Computed values

Formula  Space group  Case  expt.  Method  Remark  Result
Ga2AlPBi2  Imm2  -  -  DFT (PBEsol)  -  ΔHf -0.03 eV per atom
zinc-blende MgSe  -  -  band gap 4.05 eV (zinc blende, 300 K)  HSE06 hybrid DFT  -  calculated electronic band gap 3.65 eV
Cd4SnS5  #139  at 0.5 GPa  -  DFT (PBEsol)  -  volume per atom 20.3 Å³ per atom
Si5CGe4  #160  -3% uniaxial strain along [0001]  -  DFT (PBEsol)  -  mean density of states in a window of roughly ±0.2 eV centred on EF 0.094 states/eV per atom; E_strained − E_unstrained 10.47 meV atom⁻¹; uniaxial stress (tension positive) -5.867 GPa
ScTi5Ru2Al4  #107  -  -  SevenNet-0 (machine-learned potential)  -  bulk modulus K 109 GPa
KLi2F3  Immm  -  -  PET-MAD-S 1.6+D3(BJ) (machine-learned potential)  -  volume per atom 11.2 Å³ per atom
LaMnCoP2  #119  -  -  DFT (PBEsol)  -  stiffness matrix element C33 127.9 GPa; stiffness matrix element C44 88.77 GPa; polycrystalline Poisson's ratio ν (Hill average) 0.245; aggregate compressional wave velocity VP 5.926 km s⁻¹; transverse acoustic velocity vT in polycrystalline form 3.442 km s⁻¹; Debye characteristic temperature from elastic data 456.6 K
ordered Mg0.5Zn0.5O  #160  -4.5% uniaxial strain along [11-20]  -  r2SCAN meta-GGA  -  volume per atom 11.6 Å³ per atom
TaNi2Si2  #139  -  -  HSE06 hybrid DFT  -  mean density of states in a window of roughly ±0.2 eV centred on EF 0.235 states/eV per atom
Ba2P  #225  -  -  PET-OMAD-S (machine-learned potential)  without LO-TO splitting  highest optical phonon frequency at Γ 186 cm-1
HfSnPtSe3S3  P1  -  -  r2SCAN+rVV10  -  calculated electronic band gap 1.24 eV
TaCo2As2  #164  on the lattice of TaCo2P2  -  DFT (PBEsol)  without LO-TO splitting  highest optical phonon frequency at Γ 407 cm-1
La2NbAsO8  #119  +1% biaxial strain in the (100) plane  -  r2SCAN meta-GGA  -  c-axis lattice parameter 6.795 Å; density 4.961 g cm⁻³; average nearest-neighbor distance ⟨dNN⟩ 1.887 Å; smallest first-neighbour distance of niobium 1.847 Å; maximum first-shell bond length around niobium 1.849 Å; lattice strain Δd/d0 of the (100) planes -0.624 %
A15 V3Si  #223  -  -  HSE06 hybrid DFT  without LO-TO splitting  highest optical phonon frequency at Γ 348 cm-1
MgSb2O6  #12  -  -  r2SCAN meta-GGA  doubtful  mh* (harmonic average over directions) 3.938 m_e
RbIn4I5  #87  +2.25% biaxial strain in the (001) plane  -  PBE0+SOC  -  volume per atom 46.8 Å³ per atom